DFT results

formula, system, theory, remark, result
Al4 cluster adsorbed on the clean (-111) surface of monoclinic HfO2, "most favorable adsorption geometry found, cluster unreacted with the surface", r2SCAN+rVV10, this method missed its lab check, "formation energy per atom with respect to bulk metal 0.87 eV; per-atom atomization energy of the supported cluster, to free atoms and the bare surface 2.87 eV; binding energy relative to separate adsorbed clusters of 2 and 2 atoms (positive if bound) 1.35 eV"
amorphous In-Ga-Zn oxide (In:Ga:Zn = 1:1:2), "Zn atom (bonded to 4 O at 1.92 to 2.06 Å), defect-free, quenched sample 3", DFT-r2SCAN, such values missed their lab check; a learned potential made the glass, ⁶⁷Zn NQCC (C_Q) 29.5 MHz; asymmetry ηQ of the quadrupole coupling tensor 0.33
clean Cu(111) surface, "surface Cu atom (bonded to 9 Cu, and to I of the adsorbate; level with the adsorbate-free surface's top heavy atom; one of 4 alike) beside intact adsorbed SiH2I2, adsorbate coverage of 1.14 per nm²", r2SCAN+rVV10, "partly dissociated, with a bond stretched by over 18%; at best metastable, as a reacted form is lower", d_min(Cu–Cu) 2.49 Å; length of the longest copper–copper bond 2.58 Å; copper–iodine bond distance to the adsorbate 2.73 Å
uncovered (111) face of CoSi2 with a terminal silicon–cobalt–silicon trilayer, "N atom (in C2CoNO3; bonded to O and Co) of reacted Co(CO)3(NO) (split into C2CoNO3 (on Co and Si) and CO (on Co)), adsorbate coverage of 0.91 per nm²", r2SCAN ΔSCF on r2SCAN+rVV10 geometries, "its lab check passed, but had no case like this; other products may be lower", nitrogen 1s electron binding energy below the Fermi level after calibration against a single experimental peak 400.44 eV
H/Si0.5Ge0.5(100)-(2×1) at a coverage of one H on each dimer atom, "etch step (*Ge)(*GeH)(*Si)SiH + HCl(g) → (*GeH)(*Si)SiHCl + *GeH (HCl breaking the Si-Ge back bond), target Si bound before the step to H at 1.49 Å, another Si at 2.36 Å and two Ge neighbours at 2.40 and 2.45 Å, 2.40 Å bond severed, in-plane cell area 1.22 nm²", r2SCAN+rVV10, this method missed its lab check on barriers; a lower path may exist; one random arrangement of the alloy, E_act (adsorbed reactants → TS) 1.36 eV; ΔETS vs. isolated reactants 1.16 eV; reverse barrier 1.24 eV; overall activation barrier ΔE‡ (largest uphill difference between any state and a subsequent one) 1.36 eV
"m-ZrO2(-111) with 4.5 bridging OH nm⁻², after F substitution of 4.5 OH nm⁻²", "reaction OH(surface) + HF(g) → F(surface) + H2O(g), in-plane supercell area: 1.33 nm2", rev-vdW-DF2//r2SCAN+rVV10, not checked against measurements, "mean differential reaction energy over the range from zero to this coverage -0.45 eV; coverage-averaged reaction energy, 3.0 nm⁻² → this coverage -0.38 eV"
a-HfSiO4, "one triplet O2 molecule, at one cell's bottleneck, in a ring of 4 Hf, 2 Si and 6 O atoms, centred 1.99 Å from the nearest atom of the undisturbed glass, closest contact O to O 2.45 Å, at the transition state", r2SCAN+rVV10, a learned potential made the glass; the search can miss sites where the gas takes an electron or reacts, overall charge on the molecule by Bader partitioning -0.09 e; spin moment on the molecule normalized to the free-molecule value 0.97; internuclear distance of the molecule's bond 1.230 Å; largest atomic displacement u_max (glass atoms only) 0.51 Å; energy cost of deforming the glass 0.39 eV
TaF5 adsorbate on the clean (0001) surface of cobalt, associative (non-dissociative) adsorption at 1.19 nm⁻², r2SCAN+rVV10, -, surface preparation energy (distortion to the adsorption geometry) 0.13 eV; energy cost of distorting the adsorbate from its free geometry to its adsorbed geometry 1.52 eV; interaction energy between the deformed adsorbate and the deformed surface -2.63 eV; dispersion component of the adsorption energy from the nonlocal correlation functional -0.47 eV; ΔZPVE upon adsorption -0.01 eV; highest harmonic wavenumber of the adsorbate 667 cm-1
4-formula-unit perovskite SrTiO3 cell containing 1 In and 1 Ta in place of Ti atoms, "most stable arrangement identified, P1 cell fully relaxed at 0 GPa", DD-PBE0 on r2SCAN+rVV10 geometries, not checked against measurements, theoretical band-gap energy 4.17 eV
clean anatase TiO2 (101) slab, "etch step (*F)(*O)TiF3 → the surface without it + TiF4(g) (TiF4 leaving; once the site has reacted with 4 HF), in-plane supercell area: 1.16 nm2", r2SCAN+rVV10, not checked against measurements, E_rxn to the isolated products 1.54 eV
amorphous InGaZnO4 (cooled at 3 K/ps), "O atom (bonded to 1 In and 2 Ga; 2.78 Å from the defect) at an O vacancy holding two H (charge 0; as two H on metals; the missing O was bonded to 2 In and 1 Zn; nearest metals In at 2.0 Å, In at 2.1 Å, Zn at 2.2 Å, Ga at 2.9 Å and Zn at 3.3 Å)", DFT-r2SCAN, such values missed their lab check; a learned potential made the glass, ¹⁷O C_Q 5.28 MHz; asymmetry ηQ of the quadrupole coupling tensor 0.36
SiH2 on Ru(0001) with one hcp-hollow O per four surface Ru atoms in a (2×2) arrangement, associative (non-dissociative) adsorption at 0.99 nm⁻², r2SCAN+rVV10, a bond of the surface opens, surface preparation energy (distortion to the adsorption geometry) 2.81 eV; energy cost of distorting the adsorbate from its free geometry to its adsorbed geometry 0.30 eV; interaction energy between the deformed adsorbate and the deformed surface -7.73 eV; dispersion component of the adsorption energy from the nonlocal correlation functional -0.24 eV; ΔZPVE upon adsorption 0.17 eV; highest harmonic wavenumber of the adsorbate 2189 cm-1